Computed values

gray arsenic, isolated sheet, 2 layers
functional: rev-vdW-DF2
remark: doubtful
cleavage energy: 0.61 J/m²

rhombohedral graphite (carbon), isolated sheet, 3 layers
functional: r2SCAN+rVV10
cleavage energy: 0.44 J/m²